Relaxed structures from a DFT study of interstitial O in a stack of amorphous HfO2 and amorphous SiO2 between TiN(001) electrodes with 1.7 more O per nm²

They can include metastable forms and reference structures, such as a clean host or a free molecule. Learned potentials proposed many of the starting structures, and made any amorphous part.

A periodic cell (Hf35N65O123Si24Ti65), relaxed in r2SCAN:
312
Lattice="10.79 0 0 0 10.79 0 -0.2897 2.055 31.5144" pbc="T T T"
N 3.979 1.985 0.042
N 5.584 4.457 0.023
N 0.612 7.76 0.006
N 8.903 9.442 0.038
N 2.293 10.259 0.03
N 6.434 0.333 0.051
N 8.107 2.779 0.106
Ti 3.537 4.051 0.139
N 9.747 5.317 0.067
Ti 1.051 5.736 0.135
Ti 5.165 6.531 0.143
N 7.236 6.92 0.075
Ti 2.7 8.182 0.139
N 4.733 8.59 0.066
Ti 4.35 10.674 0.075
Ti 6.015 2.372 0.162
Ti 6.472 0.305 2.147
N 8.53 0.726 2.1
Ti 10.597 1.142 2.07
N 1.864 1.558 2.074
Ti 3.913 1.954 2.127
N 6.033 2.38 2.127
Ti 8.166 2.793 2.124
N 10.181 3.219 2.09
Ti 1.424 3.582 2.124
N 3.529 4.043 2.12
N 7.685 4.865 2.107
Ti 9.723 5.291 2.116
N 1.029 5.705 2.109
Ti 3.105 6.114 2.128
N 5.196 6.538 2.121
Ti 7.305 6.96 2.131
N 9.337 7.37 2.096
Ti 0.564 7.801 2.132
N 2.687 8.202 2.106
Ti 4.802 8.628 2.149
N 6.862 9.026 2.092
Ti 8.927 9.447 2.111
N 0.202 9.866 2.069
Ti 2.256 10.315 2.121
N 4.366 10.688 2.112
Ti 5.649 4.464 2.158
N 6.456 0.304 4.243
N 10.598 1.147 4.231
N 3.945 1.974 4.246
Ti 6.039 2.377 4.225
N 8.112 2.795 4.247
N 1.455 3.632 4.234
Ti 3.528 4.05 4.224
N 5.618 4.459 4.24
N 9.76 5.291 4.237
Ti 1.048 5.718 4.203
N 3.119 6.127 4.243
Ti 5.193 6.538 4.226
N 7.282 6.948 4.246
N 0.629 7.79 4.226
Ti 2.704 8.196 4.225
N 4.794 8.612 4.237
Ti 6.877 9.032 4.228
N 8.939 9.441 4.23
Ti 0.214 9.863 4.226
N 2.289 10.282 4.229
Ti 4.371 10.694 4.227
Ti 8.531 0.731 4.297
Ti 1.873 1.562 4.276
Ti 10.174 3.211 4.285
Ti 7.7 4.863 4.274
Ti 9.348 7.363 4.282
N 6.036 2.377 6.34
N 3.53 4.063 6.336
Ti 5.616 4.47 6.32
Ti 9.774 5.296 6.345
N 5.21 6.539 6.335
Ti 0.633 7.797 6.324
N 2.723 8.209 6.337
Ti 4.822 8.607 6.322
Ti 8.95 9.426 6.346
Ti 2.296 10.285 6.333
Ti 6.472 11.069 6.337
N 8.535 0.716 6.382
Ti 10.611 1.124 6.375
N 1.875 1.57 6.369
Ti 3.948 1.997 6.395
Ti 8.106 2.798 6.379
N 10.176 3.211 6.402
Ti 1.441 3.65 6.351
N 7.697 4.867 6.378
N 1.05 5.723 6.36
Ti 3.136 6.128 6.367
Ti 7.285 6.946 6.374
N 9.361 7.36 6.396
N 6.885 9.019 6.403
N 0.232 9.859 6.386
N 4.382 10.69 6.357
Ti 1.842 1.589 8.423
Ti 6.023 2.381 8.418
Ti 3.506 4.135 8.408
N 5.6 4.461 8.357
N 9.783 5.274 8.426
Ti 5.216 6.545 8.413
N 0.654 7.802 8.433
Ti 2.729 8.227 8.436
N 4.84 8.633 8.397
N 8.981 9.417 8.431
N 2.339 10.298 8.424
Ti 4.413 10.623 8.367
Ti 8.531 0.655 8.46
N 10.626 1.122 8.549
N 3.937 1.984 8.507
Ti 10.191 3.259 8.47
N 1.433 3.684 8.461
Ti 7.689 4.812 8.466
Ti 1.033 5.763 8.48
N 3.146 6.163 8.545
Ti 9.412 7.357 8.501
Ti 0.278 9.814 8.513
N 6.446 11.069 8.453
N 8.104 2.768 8.588
N 7.294 6.925 8.553
Ti 6.888 9.068 8.604
O 5.952 2.475 10.407
O 5.278 6.446 10.432
O 2.915 8.229 10.377
O 3.268 4.159 10.548
O 7.66 4.757 10.494
O 9.279 7.116 10.533
O 0.58 9.962 10.531
O 8.602 11.445 10.465
O 1.776 1.98 10.617
O 1.128 5.915 10.574
O 7.149 8.882 10.609
Hf 3.928 2.172 10.653
O 10.151 3.019 10.676
Hf 7.252 6.76 10.81
Hf 7.875 2.711 10.931
Hf 3.38 6.345 10.988
Hf -0.071 0.996 11.14
O 4.024 10.916 11.179
Hf 1.124 4.009 11.39
Hf 2.356 9.73 11.638
Hf 10.562 7.022 12.055
Hf 7.915 10.089 12.102
O 6.828 1.053 12.457
O 1.483 8.066 12.483
O 4.249 2.339 12.613
O 10.468 5.041 12.576
O 2.534 5.367 12.645
O 9.42 0.963 12.674
O 9.369 8.697 12.728
O 1.288 11.212 12.674
O 4.097 7.403 12.752
O 7.973 3.383 12.856
O 7.054 6.611 12.886
O 6.082 9.423 13.057
Hf 4.941 11.216 13.192
O 1.39 3.222 13.332
O 5.103 4.704 13.368
O 3.293 9.988 13.663
Hf 3.403 3.769 13.831
Hf 6.971 4.761 13.926
Hf 2.406 7.012 13.983
Hf 5.664 7.694 14.038
Hf 8.138 1.681 14.108
O -0.117 7.016 14.185
O 8.223 10.319 14.336
Hf -0.093 4.394 14.549
Hf 1.939 11.27 14.601
O 3.588 1.716 14.779
Hf 9.69 8.738 14.774
O 9.855 2.6 14.893
O 5.957 11.523 14.947
O 8.747 5.218 15.124
O 1.811 5.385 15.094
O 0.179 10.33 15.071
O 4.082 6.995 15.241
O 6.839 3.121 15.314
O 6.336 5.979 15.501
O 7.802 8.107 15.469
O 1.81 8.108 15.618
O 4.084 3.987 15.736
O 5.353 9.034 15.792
O 8.254 1.218 16.139
Hf 7.069 10.15 16.124
O 1.265 1.762 16.196
Hf 5.026 2.174 16.176
Hf 10.224 11.668 16.507
O 0.092 4.697 16.645
Hf 8.078 6.406 16.606
Hf 3.519 8.682 16.592
O 2.863 10.555 16.558
Hf 4.688 5.562 16.829
Hf 1.119 6.507 16.846
O 9.99 7.422 16.804
O 9.129 9.856 16.869
Hf 7.778 2.855 17.34
O 5.95 3.823 17.531
O 3.13 6.748 17.493
O 6.326 11.812 17.467
O 3.968 2.098 17.932
O 9.672 2.355 17.884
O 6.249 6.653 17.909
Hf 2.116 1.254 17.971
O 8.528 4.801 18.067
O 0.406 10.827 18.125
O 1.194 8.32 18.19
O 6.851 9.52 18.181
Hf 10.008 8.912 18.391
Hf -0.091 3.969 18.496
O 3.912 4.702 18.561
O 4.025 8.917 18.66
O 0.972 5.723 18.784
O 1.466 2.9 18.928
O 8.634 7.456 19.123
Hf 5.787 8.119 19.179
O 7.282 2.369 19.275
Hf 5.166 3.275 19.313
Hf 6.944 11.173 19.391
Hf 2.157 8.974 19.762
O 2.603 11.088 19.901
Hf 2.606 5.512 19.951
Hf 8.277 5.696 19.987
O 8.863 10.471 19.955
O 5.13 12.027 20.108
O 6.567 4.616 20.361
O 0.159 9.117 20.393
O 9.878 4.49 20.475
O 2.689 7.356 20.604
O 5.463 6.884 20.741
O 6.367 9.489 20.685
O 4.21 4.454 20.946
Si 3.792 11.553 20.91
Si 9.857 10.046 21.187
Si 5.48 5.393 21.349
O 1.497 4.812 21.421
O 4.125 10.169 21.689
O 3.518 2.002 21.909
Si 0.041 4.382 21.871
O 8.128 6.193 21.883
O -0.107 11.22 21.899
Si 5.683 9.838 22.108
O 0.031 2.88 22.419
O 9.109 9.202 22.352
O 6.462 11.199 22.535
O 5.641 5.297 22.936
O 10.194 5.265 23.057
Si 0.299 12.249 23.076
O 5.635 8.791 23.321
Si 8.732 5.9 23.353
Si 3.26 1.912 23.536
O 6.402 2.842 23.466
O 1.83 11.98 23.532
O 0.512 8.447 23.604
Si 9.681 8.64 23.778
Si 6.121 12.094 23.861
O 3.094 9.155 24.009
Si 6.307 4.351 24.07
O 4.522 11.866 24.139
O 8.93 7.278 24.153
O 7.804 4.925 24.264
O 3.192 3.265 24.415
O 10.263 12.021 24.437
Si 4.543 8.597 24.503
Si 1.659 8.834 24.697
O 4.307 7.036 24.852
O 9.437 9.656 25.002
O 7.015 11.558 25.054
O 5.385 4.296 25.402
O 1.154 10.149 25.471
Si 10.461 10.808 25.514
O 1.881 7.613 25.74
Si 3.83 3.942 25.767
O 5.011 9.268 25.903
O 2.949 5.247 26.117
Si 3.244 6.806 26.079
Si 7.113 11.627 26.678
O 7.849 2.238 26.981
O 10.233 11.317 26.994
O 3.737 3.108 27.132
O 7.814 10.245 27.145
O 5.586 11.764 27.208
O 3.918 7.428 27.429
Si 4.858 8.765 27.463
O 8.233 4.84 27.587
O 8.654 7.536 27.591
O 1.702 12.433 27.656
O 10.189 3.014 27.788
Si 8.596 3.294 27.967
Si 0.119 12.369 28.031
O 6.284 8.483 28.132
Si 7.874 8.911 28.094
Si 2.825 2.565 28.369
O 4.152 9.928 28.365
Si 8.55 6.162 28.514
Si 4.999 11.313 28.645
O 3.937 12.441 29.233
O 2.098 3.555 29.393
O 9.828 5.694 29.423
O 8.657 9.321 29.448
O 8.136 2.956 29.475
O -0.079 11.847 29.519
O 7.366 6.538 29.56
O 6.262 11.105 29.586
Ti 9.938 5.319 31.244
Ti 8.988 9.393 31.25
Ti 8.202 2.815 31.29
Ti 1.651 3.622 31.264
Ti 7.34 6.888 31.371
Ti 6.554 11.109 31.443
Ti -0.084 11.879 31.358
N 10.32 3.238 31.509
N 1.18 5.686 31.494
N 2.821 8.177 31.492

A periodic cell (Hf35N65O123Si24Ti65), relaxed in r2SCAN:
312
Lattice="10.79 0 0 0 10.79 0 -0.2897 2.055 31.5144" pbc="T T T"
N 10.623 1.158 -0.002
N 3.987 1.957 0.05
N 5.592 4.43 0.025
N 0.62 7.738 0.001
N 8.917 9.421 0.034
N 2.302 10.238 0.033
N 6.442 0.31 0.053
N 8.114 2.759 0.113
Ti 3.545 4.025 0.142
N 9.755 5.295 0.068
Ti 1.059 5.709 0.134
Ti 5.175 6.503 0.14
N 7.245 6.897 0.07
Ti 2.709 8.154 0.136
N 4.742 8.565 0.06
Ti 4.361 10.649 0.07
Ti 6.022 2.346 0.166
Ti 6.477 0.273 2.146
N 8.538 0.697 2.101
Ti 10.61 1.11 2.067
N 1.871 1.527 2.085
Ti 3.917 1.918 2.133
N 6.04 2.349 2.128
Ti 8.176 2.764 2.127
N 10.189 3.188 2.093
Ti 1.43 3.55 2.126
N 3.537 4.012 2.122
N 7.693 4.837 2.109
Ti 9.731 5.263 2.115
N 1.037 5.676 2.108
Ti 3.111 6.085 2.129
N 5.204 6.508 2.117
Ti 7.313 6.933 2.13
N 9.346 7.342 2.096
Ti 0.573 7.776 2.131
N 2.694 8.173 2.108
Ti 4.807 8.6 2.147
N 6.87 8.996 2.087
Ti 8.936 9.419 2.107
N 0.211 9.837 2.073
Ti 2.265 10.284 2.118
N 4.372 10.656 2.115
Ti 5.657 4.435 2.16
N 10.604 1.112 4.237
Ti 6.043 2.34 4.226
N 8.117 2.761 4.248
N 1.461 3.594 4.238
Ti 3.534 4.011 4.226
N 5.624 4.423 4.243
N 9.767 5.255 4.237
Ti 1.055 5.68 4.202
N 3.126 6.088 4.24
Ti 5.199 6.5 4.225
N 7.288 6.912 4.245
N 0.635 7.754 4.225
Ti 2.708 8.162 4.228
N 4.801 8.575 4.237
Ti 6.885 8.999 4.222
N 8.943 9.406 4.225
Ti 0.22 9.829 4.248
N 2.295 10.246 4.244
Ti 4.375 10.656 4.241
N 6.461 11.058 4.242
Ti 8.534 0.696 4.297
Ti 1.88 1.522 4.294
N 3.95 1.936 4.254
Ti 10.181 3.174 4.289
Ti 7.706 4.828 4.274
Ti 9.357 7.328 4.279
N 6.038 2.336 6.345
N 3.537 4.017 6.345
Ti 5.625 4.429 6.322
Ti 9.774 5.254 6.345
N 5.217 6.494 6.339
Ti 0.634 7.746 6.322
N 2.728 8.162 6.331
Ti 4.836 8.559 6.321
Ti 8.948 9.383 6.34
Ti 6.47 11.028 6.335
N 8.536 0.678 6.381
Ti 10.614 1.091 6.385
N 1.879 1.524 6.386
Ti 3.947 1.952 6.404
Ti 8.11 2.763 6.374
N 10.179 3.172 6.407
Ti 1.445 3.603 6.355
N 7.7 4.828 6.383
N 1.057 5.677 6.362
Ti 3.145 6.081 6.361
Ti 7.291 6.904 6.37
N 9.365 7.317 6.396
N 6.89 8.977 6.397
N 0.231 9.816 6.377
Ti 2.299 10.239 6.369
N 4.383 10.644 6.358
Ti 1.842 1.561 8.445
Ti 6.025 2.342 8.424
Ti 3.516 4.084 8.42
N 5.606 4.413 8.365
N 9.788 5.234 8.429
Ti 5.223 6.494 8.426
N 0.659 7.745 8.431
Ti 2.738 8.144 8.406
N 4.855 8.581 8.384
N 8.966 9.374 8.422
Ti 4.434 10.568 8.351
Ti 8.505 0.626 8.456
N 3.942 1.932 8.534
Ti 10.189 3.228 8.475
N 1.441 3.635 8.463
Ti 7.687 4.769 8.48
Ti 1.051 5.709 8.486
N 3.155 6.097 8.523
Ti 9.416 7.294 8.509
Ti 0.233 9.757 8.463
N 6.445 11.022 8.451
N 10.615 1.089 8.564
N 8.104 2.732 8.586
N 7.299 6.884 8.558
Ti 6.912 9.02 8.625
N 2.349 10.235 8.58
O 3.014 8.101 10.333
O 5.958 2.406 10.406
O 7.657 4.716 10.499
O 5.294 6.39 10.454
O 9.3 7.066 10.544
O 0.351 9.864 10.462
O 8.544 11.429 10.463
O 1.769 1.922 10.603
O 3.276 4.097 10.588
O 1.164 5.847 10.595
O 7.146 8.847 10.624
Hf 3.935 2.104 10.694
O 10.158 3.018 10.69
Hf 7.274 6.728 10.839
Hf 7.861 2.676 10.975
Hf 10.64 0.975 11.067
Hf 3.418 6.275 11.077
Hf 2.221 9.694 11.223
O 3.936 10.872 11.343
Hf 1.149 3.965 11.445
Hf 10.619 7.038 12.056
Hf 7.878 10.069 12.15
O 1.574 8.088 12.356
O 6.817 1.043 12.537
O 1.281 11.065 12.502
O 9.421 0.991 12.65
O 4.369 2.35 12.613
O 10.591 5.037 12.685
O 2.555 5.309 12.716
O 9.355 8.677 12.745
O 4.087 7.374 12.832
O 8.034 3.374 12.872
O 7.112 6.625 12.89
O 6.044 9.417 13.094
Hf 4.894 11.205 13.327
O 1.501 2.992 13.384
O 5.209 4.75 13.409
Hf 3.538 3.782 13.848
Hf 7.096 4.763 13.979
Hf 2.35 7.069 14.055
O 0.098 7.186 14.127
Hf 5.682 7.636 14.068
Hf 8.138 1.684 14.163
O 3.229 10.121 14.301
O 8.245 10.342 14.346
Hf 1.724 11.694 14.329
O 3.56 1.776 14.715
Hf -0.08 4.373 14.688
Hf 9.755 8.783 14.798
O 9.957 2.518 14.901
O 0.24 10.429 15.046
O 5.946 11.562 15.032
O 8.883 5.284 15.12
O 1.803 5.397 15.121
O 4.094 6.958 15.344
O 7.007 3.195 15.358
O 6.444 6.025 15.491
O 7.862 8.154 15.515
O 5.425 9.035 15.718
O 4.149 3.929 15.771
O 1.954 8.086 15.804
O 8.27 1.2 16.195
Hf 7.115 10.154 16.159
O 1.321 1.799 16.268
Hf 3.556 9.235 16.307
Hf 4.764 2.006 16.384
Hf 10.278 11.686 16.581
O 0.132 4.685 16.737
Hf 4.779 5.584 16.744
Hf 8.162 6.465 16.705
O 10.078 7.416 16.654
O 9.196 9.875 16.882
O 3.502 11.121 16.93
Hf 1.25 6.42 16.989
Hf 7.733 2.855 17.368
O 6.267 11.886 17.526
O 5.882 3.885 17.638
O 9.666 2.372 17.886
O 3.123 5.949 17.857
O 6.191 6.671 17.861
Hf 2.088 1.467 18.147
O 8.491 4.782 18.088
O 0.582 10.807 18.132
O 3.851 2.503 18.193
O 1.155 8.236 18.157
O 6.752 9.502 18.164
Hf 10.018 8.789 18.332
O 3.827 8.813 18.448
Hf 10.574 4.03 18.64
O 8.67 7.355 18.804
O 0.772 5.812 18.923
O 1.357 3.01 19.108
Hf 5.631 8.038 19.203
O 7.319 2.312 19.343
Hf 5.37 3.154 19.448
Hf 6.897 11.094 19.424
Hf 2.057 9.14 19.64
O 8.728 10.511 20.05
O 2.578 11.214 19.982
Hf 2.489 5.806 20.078
Hf 8.226 5.811 20.085
O 5.119 11.983 20.155
O 0.004 9.15 20.273
O 4.185 4.489 20.391
O 6.595 4.565 20.408
O 4.358 6.804 20.36
O 9.828 4.387 20.597
O 6.593 6.901 20.639
O 2.151 7.642 20.74
O 6.17 9.513 20.662
Si 5.414 5.656 20.997
Si 3.766 11.636 20.998
Si 9.781 10.027 21.195
O 1.431 5.038 21.555
O 4.062 10.281 21.826
Si 0.048 4.341 21.949
O 8.694 6.382 21.878
O -0.139 11.18 21.887
O 3.578 2.137 21.958
Si 5.623 9.888 22.135
O 0.365 2.811 22.319
O 9.108 9.165 22.393
O 6.466 11.218 22.542
O 5.365 5.35 22.614
Si 0.402 12.185 23.021
O 6.368 2.935 23.302
O 10.121 4.895 23.3
O 5.638 8.789 23.304
Si 8.85 5.9 23.393
O 1.927 11.787 23.433
Si 3.249 1.903 23.562
O 0.582 8.54 23.608
Si 6.115 4.49 23.776
Si 9.747 8.638 23.803
Si 6.147 12.206 23.813
O 7.559 5.16 24.043
O 3.152 9.213 24.089
O 4.568 11.971 24.182
O 9.143 7.226 24.27
O 10.38 12.061 24.41
O 2.98 3.2 24.484
Si 4.586 8.597 24.52
Si 1.703 8.894 24.729
O 4.312 7.041 24.859
O 9.477 9.701 24.992
O 7.063 11.709 25.017
O 5.227 4.353 25.143
O 1.191 10.185 25.54
Si 10.504 10.851 25.501
Si 3.75 3.966 25.709
O 1.894 7.657 25.763
O 5.112 9.246 25.91
O 2.895 5.275 26.114
Si 3.242 6.824 26.081
Si 7.136 11.666 26.642
O 7.879 2.253 27.015
O 10.231 11.382 26.972
O 3.778 3.171 27.116
O 7.813 10.262 27.109
O 5.611 11.784 27.184
O 3.946 7.432 27.43
Si 4.895 8.761 27.463
O 8.25 4.858 27.587
O 8.671 7.557 27.599
O 1.727 12.477 27.63
O 10.217 3.054 27.825
Si 8.62 3.317 27.979
Si 0.146 12.402 28.015
Si 7.89 8.941 28.078
O 6.31 8.497 28.169
Si 2.865 2.596 28.337
O 4.176 9.94 28.338
Si 8.567 6.178 28.509
Si 5.02 11.325 28.614
O 3.961 12.456 29.207
O 2.129 3.56 29.39
O 9.841 5.699 29.425
O 8.675 9.348 29.438
O 8.154 2.977 29.489
O -0.038 11.849 29.502
O 7.382 6.531 29.564
O 6.27 11.112 29.577
Ti 1.665 3.601 31.244
Ti 9.948 5.301 31.236
Ti 8.997 9.377 31.238
Ti 8.211 2.794 31.292
Ti -0.069 11.859 31.334
Ti 7.348 6.865 31.368
Ti 6.558 11.083 31.427
N 1.188 5.658 31.497
N 2.83 8.149 31.493

A periodic cell (Hf35N65O122Si24Ti65), relaxed in r2SCAN:
311
Lattice="10.79 0 0 0 10.79 0 -0.2897 2.055 31.5144" pbc="T T T"
N 6.437 0.328 0.05
N 3.984 1.98 0.04
N 5.589 4.453 0.023
N 0.615 7.755 0.008
N 8.906 9.437 0.037
N 2.295 10.251 0.029
N 8.111 2.776 0.108
Ti 3.54 4.047 0.139
N 9.752 5.311 0.068
Ti 1.056 5.731 0.136
Ti 5.169 6.526 0.144
N 7.241 6.914 0.077
Ti 2.704 8.178 0.139
N 4.736 8.585 0.068
Ti 4.356 10.667 0.075
Ti 6.017 2.368 0.162
Ti 6.476 0.302 2.147
N 8.533 0.723 2.099
Ti 10.601 1.138 2.068
N 1.868 1.555 2.072
Ti 3.918 1.951 2.126
N 6.037 2.377 2.127
Ti 8.171 2.79 2.126
N 10.185 3.215 2.092
Ti 1.426 3.579 2.126
N 3.534 4.04 2.12
N 7.69 4.862 2.109
Ti 9.726 5.288 2.118
N 1.034 5.702 2.11
Ti 3.111 6.11 2.127
N 5.201 6.534 2.123
Ti 7.308 6.956 2.13
N 9.341 7.366 2.097
Ti 0.568 7.797 2.133
N 2.69 8.198 2.105
N 6.867 9.022 2.091
Ti 8.931 9.443 2.113
N 0.205 9.862 2.067
Ti 2.258 10.311 2.121
N 4.37 10.685 2.11
Ti 5.654 4.463 2.159
Ti 4.808 8.624 2.15
N 6.46 0.304 4.24
N 10.602 1.146 4.232
N 3.951 1.974 4.245
Ti 6.043 2.377 4.226
N 8.116 2.795 4.248
N 1.46 3.632 4.234
Ti 3.533 4.05 4.224
N 5.622 4.459 4.244
N 9.764 5.289 4.238
Ti 1.053 5.718 4.204
N 3.125 6.126 4.244
Ti 5.197 6.536 4.226
N 0.634 7.789 4.224
Ti 2.708 8.195 4.223
N 4.799 8.611 4.236
Ti 6.883 9.03 4.226
N 8.943 9.439 4.23
Ti 0.216 9.861 4.227
N 2.293 10.281 4.225
Ti 4.377 10.695 4.223
Ti 8.533 0.731 4.297
Ti 1.877 1.561 4.271
Ti 10.178 3.211 4.289
Ti 7.704 4.863 4.277
N 7.286 6.946 4.251
Ti 9.354 7.36 4.285
N 6.041 2.381 6.341
Ti 1.447 3.65 6.345
N 3.537 4.066 6.338
Ti 5.622 4.476 6.325
Ti 9.775 5.297 6.346
N 5.216 6.54 6.342
Ti 0.636 7.797 6.319
N 2.729 8.211 6.33
Ti 4.833 8.605 6.317
Ti 8.952 9.423 6.344
Ti 2.299 10.291 6.324
Ti 6.476 11.07 6.331
N 8.538 0.718 6.375
Ti 10.614 1.126 6.383
N 1.88 1.572 6.365
Ti 3.952 2.003 6.395
Ti 8.11 2.804 6.379
N 10.181 3.214 6.404
N 7.701 4.87 6.386
N 1.056 5.724 6.359
Ti 3.145 6.13 6.371
Ti 7.287 6.946 6.384
N 9.365 7.359 6.401
N 6.891 9.019 6.402
N 0.235 9.86 6.379
N 4.387 10.692 6.354
Ti 8.507 0.663 8.442
Ti 1.862 1.593 8.421
Ti 6.035 2.386 8.418
N 1.442 3.687 8.446
Ti 3.514 4.143 8.414
N 5.605 4.468 8.367
N 9.789 5.279 8.431
Ti 5.216 6.546 8.431
N 0.663 7.795 8.433
Ti 2.738 8.237 8.42
N 4.856 8.638 8.38
N 8.982 9.418 8.428
N 2.344 10.306 8.406
Ti 4.425 10.63 8.36
N 6.447 11.073 8.445
N 3.949 1.989 8.504
Ti 10.198 3.28 8.468
Ti 7.689 4.814 8.481
Ti 1.048 5.764 8.47
Ti 9.417 7.345 8.511
Ti 0.274 9.795 8.505
N 10.625 1.124 8.572
N 8.113 2.778 8.595
N 3.15 6.173 8.559
N 7.297 6.929 8.578
Ti 6.896 9.068 8.61
O 3.008 8.307 10.326
O 5.975 2.473 10.413
O 8.533 11.456 10.436
O 3.269 4.164 10.542
O 7.656 4.76 10.522
O 5.26 6.462 10.473
O 0.554 9.911 10.475
O 1.789 1.995 10.583
O 1.151 5.866 10.591
O 9.299 7.096 10.564
O 7.151 8.893 10.633
Hf 3.958 2.172 10.65
O 10.188 3.071 10.685
Hf 7.255 6.773 10.825
Hf 10.638 0.998 10.97
Hf 7.88 2.722 10.979
Hf 3.347 6.424 11.008
O 4.021 10.938 11.171
Hf 1.219 3.977 11.405
Hf 2.35 9.765 11.611
Hf 10.623 7.04 12.063
Hf 7.889 10.115 12.132
O 1.649 7.931 12.309
O 6.818 1.105 12.531
O 1.122 11.235 12.473
O 9.372 1.006 12.594
O 4.269 2.373 12.607
O 10.662 5.067 12.715
O 2.689 5.313 12.697
O 9.387 8.713 12.739
O 4.107 7.51 12.8
O 8.136 3.419 12.893
O 7.098 6.668 12.926
O 6.067 9.465 13.127
Hf 4.89 11.261 13.281
O 1.533 3.043 13.439
O 5.382 4.578 13.473
O 3.082 10.227 13.597
Hf 3.624 3.827 13.914
Hf 7.235 4.819 14.01
Hf 2.43 7.006 14.026
Hf 8.165 1.699 14.142
Hf 5.661 7.667 14.06
O 0.187 7.292 14.153
Hf 1.701 0.988 14.27
O 8.27 10.355 14.346
Hf 0.009 4.288 14.639
O 3.574 1.679 14.723
Hf 9.797 8.827 14.775
O 10.056 2.408 14.886
O 0.322 10.412 15.046
O 5.955 11.592 15.032
O 1.818 5.334 15.093
O 9.033 5.357 15.11
O 4.195 6.484 15.091
O 7.231 3.258 15.389
O 7.914 8.161 15.553
O 6.582 6.019 15.658
O 5.264 9.044 15.713
O 2.223 7.993 15.815
O 4.183 3.798 15.871
Hf 7.102 10.119 16.102
O 8.282 1.155 16.199
O 1.366 1.809 16.343
Hf 4.671 1.832 16.437
Hf 10.302 11.659 16.549
O 0.184 4.639 16.698
Hf 8.349 6.489 16.72
O 10.274 7.49 16.721
Hf 4.908 5.516 16.763
Hf 1.332 6.345 16.906
Hf 3.592 9.002 16.88
O 9.266 9.849 16.898
O 3.409 11.021 16.962
Hf 7.765 2.794 17.342
O 6.27 11.78 17.538
O 5.947 3.818 17.708
O 4.448 7.289 17.66
O 9.709 2.334 17.894
O 8.589 4.715 18.032
O 6.833 9.399 18.117
Hf 2.051 1.453 18.235
O 1.602 8.377 18.219
O 0.533 10.834 18.165
O 3.885 2.379 18.308
O 6.766 6.453 18.276
Hf 10.302 8.867 18.329
Hf 10.564 4.028 18.559
O 0.722 5.869 18.836
O 9.005 7.408 18.974
O 4.054 9.29 18.955
Hf 5.689 7.999 19.098
O 1.451 3.153 19.159
O 7.359 2.216 19.356
Hf 6.996 10.977 19.4
Hf 5.447 3.048 19.462
Hf 2.373 5.403 19.911
Hf 8.153 5.822 19.883
O 8.911 10.365 19.909
Hf 2.329 8.973 19.971
O 2.524 11.22 20.087
O 5.21 11.866 20.162
O 4.2 4.525 20.408
O 0.265 9.079 20.39
O 6.617 4.479 20.536
O 9.71 4.491 20.486
O 2.806 7.205 20.552
O 5.562 6.843 20.74
O 6.355 9.399 20.683
Si 3.83 11.553 20.974
Si 9.902 9.97 21.145
Si 5.398 5.338 21.228
O 1.3 4.952 21.491
O 4.093 10.123 21.723
O 8.097 6.375 21.781
Si -0.138 4.379 21.871
O -0.146 11.193 21.859
O 3.724 2.061 21.958
Si 5.67 9.757 22.102
O 0.035 2.857 22.338
O 9.15 9.139 22.31
O 6.425 11.116 22.575
O 5.235 5.067 22.797
Si 0.316 12.232 22.997
O 9.94 5.133 23.096
Si 8.57 5.975 23.269
O 5.616 8.691 23.303
O 1.873 11.917 23.34
Si 3.271 1.885 23.547
O 6.377 2.797 23.46
O 0.52 8.392 23.62
Si 9.688 8.621 23.761
Si 6.104 12.05 23.88
Si 6.101 4.323 23.964
O 3.095 9.088 23.998
O 7.489 5.108 24.106
O 8.89 7.29 24.142
O 4.507 11.845 24.206
O 10.348 12.048 24.405
O 3.058 3.193 24.466
Si 4.539 8.524 24.502
Si 1.663 8.806 24.705
O 4.285 6.97 24.872
O 9.459 9.687 24.946
O 7.027 11.542 25.061
O 5.262 4.256 25.343
O 1.183 10.156 25.433
Si 10.493 10.824 25.473
Si 3.734 3.907 25.781
O 1.88 7.618 25.785
O 5.01 9.212 25.893
O 2.872 5.222 26.144
Si 3.223 6.772 26.109
Si 7.12 11.61 26.685
O 7.849 2.222 26.994
O 10.242 11.315 26.956
O 7.826 10.228 27.146
O 3.718 3.092 27.157
O 5.589 11.738 27.208
O 3.928 7.387 27.447
Si 4.864 8.73 27.462
O 8.241 4.829 27.584
O 8.665 7.524 27.591
O 1.699 12.4 27.669
O 10.192 2.998 27.788
Si 8.599 3.284 27.97
Si 0.112 12.348 28.024
O 6.294 8.464 28.128
Si 7.882 8.895 28.095
Si 2.815 2.535 28.391
O 4.157 9.899 28.357
Si 8.557 6.149 28.512
Si 5 11.286 28.644
O 3.935 12.41 29.239
O 2.089 3.531 29.406
O 9.835 5.683 29.422
O 8.14 2.954 29.48
O 8.662 9.307 29.45
O -0.099 11.821 29.509
O 7.374 6.527 29.558
O 6.263 11.085 29.586
Ti 9.943 5.316 31.244
Ti 8.205 2.811 31.294
Ti 1.652 3.613 31.279
Ti 8.99 9.386 31.251
Ti 7.345 6.88 31.369
Ti 6.559 11.104 31.443
Ti -0.085 11.87 31.351
N 10.322 3.231 31.511
N 1.184 5.683 31.494
N 2.825 8.172 31.492
